Within DFT (r2SCAN), LaZn5Al7 (No. 44) is found to have an elastic constant C11 of 114 GPa, an elastic constant C12 of 65.2 GPa, an elastic constant C13 of 66.6 GPa, an elastic constant C22 of 136 GPa, an elastic constant C23 of 56.3 GPa and an elastic constant C33 of 126 GPa.
Sr2CoN (No. 123) was studied in r2SCAN+rVV10, where its elastic constant C11 equals 105 GPa, its elastic constant C12 equals 27.1 GPa, its elastic constant C13 equals 5.5 GPa, its elastic constant C33 equals 235 GPa, its elastic constant C44 equals 10.4 GPa and its elastic constant C66 equals 24.5 GPa.
ScMnRh2 (No. 123) was studied in DFT (r2SCAN), where its elastic constant C11 equals 261 GPa, its elastic constant C12 equals 109 GPa, its elastic constant C13 equals 111 GPa, its elastic constant C33 equals 249 GPa, its elastic constant C44 equals 80.9 GPa and its elastic constant C66 equals 67.2 GPa.
Pd2TeSe6 (No. 162) was studied in r2SCAN+rVV10, where its elastic constant C11 equals 127 GPa, its elastic constant C12 equals 48.8 GPa, its elastic constant C13 equals 53.1 GPa, its elastic constant C33 equals 59.8 GPa, its elastic constant C44 equals 30.4 GPa and its elastic constant C15 equals 17.1 GPa.
ErBi2O4Br (No. 123) was studied in DFT (r2SCAN), where its elastic constant C11 equals 178 GPa, its elastic constant C12 equals 95.7 GPa, its elastic constant C13 equals 33.3 GPa, its elastic constant C33 equals 85.7 GPa, its elastic constant C44 equals 28.1 GPa and its elastic constant C66 equals 92.0 GPa.
Cs2K2B10O17 (No. 15) was studied in DFT (r2SCAN), where its elastic constant C11 equals 48.3 GPa, its elastic constant C12 equals 3.5 GPa, its elastic constant C13 equals 30.0 GPa, its elastic constant C22 equals 110 GPa, its elastic constant C23 equals 21.7 GPa and its elastic constant C33 equals 101 GPa.
Sr2Pd4SbAs3 (No. 115) was studied in DFT (r2SCAN), where its elastic constant C11 equals 125 GPa, its elastic constant C12 equals 60.2 GPa, its elastic constant C13 equals 84.5 GPa, its elastic constant C33 equals 133 GPa, its elastic constant C44 equals 29.8 GPa and its elastic constant C66 equals 24.9 GPa.
Within r2SCAN+rVV10, C14H24AuKN2O6S2 (No. 2) is found to have an elastic constant C44 of 7.3 GPa, an elastic constant C55 of 5.3 GPa, an elastic constant C66 of 3.9 GPa, an elastic constant C14 of 0.4 GPa, an elastic constant C15 of 2.2 GPa and an elastic constant C16 of 1.4 GPa.